harmonic transition-state theory on rev-vdW-DF2 gives the reaction Ni(iPr-dad)2* → Ni(CH3CH(CH3)NCHCHNC(CH3)CH3)(iPr-dad)* + H* on Ni/Si-terminated NiSi(111) precovered with 3.9 CH3 per nm² (1.54 nm² cell, iPr-dad: 1,4-diisopropyl-1,4-diazabutadiene) (remark: this method missed its lab check on clean surfaces' barriers; may be too fast, as any rise to the separated fragments isn't counted) a log10 k_fwd (s⁻¹) at 200 °C of 5.9, a log10 k_fwd (s⁻¹) at 300 °C of 6.9 and a log10 k_fwd (s⁻¹) at 400 °C of 7.6.
harmonic transition-state theory on optB88-vdW//rev-vdW-DF2 gives the reaction cyclo[CH2CH2CH2CH2CH2]* → cyclo[CH2CH2CH2CH2CH]* + H* on Si/Ti-terminated Ti5Si3(0001) (remark: the same calculation in rev-vdW-DF2 missed its lab check on barriers; the program warned about an electronic state) a log10 k_fwd (s⁻¹) at 200 °C of 11.3, a log10 k_fwd (s⁻¹) at 300 °C of 11.5, a log10 k_fwd (s⁻¹) at 400 °C of 11.8, a log10 of the backward rate constant in site⁻¹ s⁻¹ at 300 °C and unit coverages of -5.5 and a log10 of the reactive uptake coefficient per gas-surface collision at T = 300 °C of -0.5.
harmonic transition-state theory on r2SCAN+rVV10//rev-vdW-DF2 predicts that the reaction HCN* → CH* + N* on Ir(111) precovered with 3.9 N per nm² (1.03 nm² cell) (remark: the same calculation in rev-vdW-DF2 missed its lab check on clean surfaces' barriers; the barrier may be too high, as the path starts above the reactants' lowest state; the layer rearranges into a higher form than its reference, and a lower one may exist) has a log10 k_fwd (s⁻¹) at 200 °C of -1.5, a log10 k_fwd (s⁻¹) at 300 °C of 0.8, a log10 k_fwd (s⁻¹) at 400 °C of 2.4 and a log10 of the backward rate constant in site⁻¹ s⁻¹ at 300 °C and unit coverages of -1.5.
harmonic transition-state theory on r2SCAN+rVV10//rev-vdW-DF2 predicts that the reaction AlH* → Al* + H* on Al/Cu-terminated θ-CuAl2(101) (remark: the same calculation in rev-vdW-DF2 missed its lab check on barriers) has a log10 k_fwd (s⁻¹) at 200 °C of 9.6, a log10 k_fwd (s⁻¹) at 300 °C of 10.1, a log10 k_fwd (s⁻¹) at 400 °C of 10.5 and a log10 of the backward rate constant in site⁻¹ s⁻¹ at 300 °C and unit coverages of 6.8.
harmonic transition-state theory on rev-vdW-DF2 gives the reaction N2O* → NO* + N* on Mo(110) precovered with 4.5 N(CH3)2 per nm² (1.12 nm² cell) (remark: this method missed its lab check on clean surfaces' barriers; an adsorbed state may be short-lived; it may split as it lands; the layer rearranges into a higher form than its reference, and a lower one may exist; no saddle, as the path falls straight to the products) a log10 k_fwd (s⁻¹) at 200 °C of 11.6, a log10 k_fwd (s⁻¹) at 300 °C of 12.0 and a log10 k_fwd (s⁻¹) at 400 °C of 12.3.
harmonic transition-state theory on optB88-vdW//rev-vdW-DF2 predicts that the reaction Al(CH3)3* → Al(CH3)2* + CH3* on Al/Cu-terminated η2-CuAl(001) (axes b < c < a) (remark: the same calculation in rev-vdW-DF2 missed its lab check on barriers) has a log10 k_fwd (s⁻¹) at 200 °C of 12.5, a log10 k_fwd (s⁻¹) at 300 °C of 12.6, a log10 k_fwd (s⁻¹) at 400 °C of 12.6, a log10 of the backward rate constant in site⁻¹ s⁻¹ at 300 °C and unit coverages of 9.0 and a log10 of the reactive uptake coefficient per gas-surface collision at T = 300 °C of 0.0.
harmonic transition-state theory on RPBE//rev-vdW-DF2 gives the reaction Ru(CH3CH(CH2)CH3)Cl3* + H* → RuCl3* + CH3CH(CH3)CH3* on Al/Ru-terminated RuAl(110) a log10 of the forward rate constant in s⁻¹ at 200 °C, per site at unit coverages of 4.5, a log10 of the forward rate constant in s⁻¹ at 300 °C, per site at unit coverages of 6.1, a log10 of the forward rate constant in s⁻¹ at 400 °C, per site at unit coverages of 7.3 and a log10 of the backward rate constant in site⁻¹ s⁻¹ at 300 °C and unit coverages of 6.9.
harmonic transition-state theory on rev-vdW-DF2 predicts that the reaction SiH2Cl2* → SiHCl2* + H* on Si-terminated CoSi2(111) precovered with 2.7 Me-amd per nm² (1.49 nm² cell, Me-amd: N,N'-dimethylacetamidinate) (remark: this method missed its lab check on clean surfaces' barriers; the layer has a lower arrangement that the search missed) has a log10 k_fwd (s⁻¹) at 200 °C of 11.1, a log10 k_fwd (s⁻¹) at 300 °C of 11.2 and a log10 k_fwd (s⁻¹) at 400 °C of 11.4.
harmonic transition-state theory on r2SCAN+rVV10//rev-vdW-DF2 predicts that the reaction MoF5* + SiH3* → MoF4* + SiH3F* on Mo/Si-terminated tetragonal MoSi2(110) (remark: the same calculation in rev-vdW-DF2 missed its lab check on barriers; a lower path, on which other bonds change too, may exist) has a log10 of the forward rate constant in s⁻¹ at 200 °C, per site at unit coverages of 4.2, a log10 of the forward rate constant in s⁻¹ at 300 °C, per site at unit coverages of 5.6, a log10 of the forward rate constant in s⁻¹ at 400 °C, per site at unit coverages of 6.7 and a log10 of the backward rate constant in site⁻¹ s⁻¹ at 300 °C and unit coverages of -4.9.
harmonic transition-state theory on r2SCAN+rVV10//rev-vdW-DF2 gives the reaction CH2OH* → HCHO* + H* on Al-terminated D023-ZrAl3(110) (remark: the same calculation in rev-vdW-DF2 missed its lab check on barriers) a log10 k_fwd (s⁻¹) at 200 °C of 4.5, a log10 k_fwd (s⁻¹) at 300 °C of 5.9, a log10 k_fwd (s⁻¹) at 400 °C of 6.9 and a log10 of the backward rate constant in site⁻¹ s⁻¹ at 300 °C and unit coverages of 2.3.
harmonic transition-state theory on optB88-vdW//rev-vdW-DF2 predicts that the reaction Ru(dmbd)(CO)3* → Ru(CO)3* + dmbd* on Ru(10-15) precovered with 5.9 O per nm² (1.69 nm² cell, dmbd: 2,3-dimethylbutadiene) (remark: the same calculation in rev-vdW-DF2 missed its lab check on clean surfaces' barriers; the layer rearranges into a higher form than its reference, and a lower one may exist; the search may have missed a lower arrangement of the layer; a lower path, on which other bonds change too, may exist; DFT didn't follow the whole path; may be too fast, as any rise to the separated fragments isn't counted) has a log10 k_fwd (s⁻¹) at 200 °C of 4.5, a log10 k_fwd (s⁻¹) at 300 °C of 6.3, a log10 k_fwd (s⁻¹) at 400 °C of 7.6 and a log10 of the reactive sticking coefficient at 300 °C, neglecting site blocking by the layer of 0.0.
harmonic transition-state theory on RPBE//rev-vdW-DF2 gives W(C2H5)F* dissociation into WF* and C2H5* on W(110) a log10 k_fwd (s⁻¹) at 200 °C of 4.5, a log10 k_fwd (s⁻¹) at 300 °C of 6.0, a log10 k_fwd (s⁻¹) at 400 °C of 7.0 and a log10 of the backward rate constant in site⁻¹ s⁻¹ at 300 °C and unit coverages of 6.5.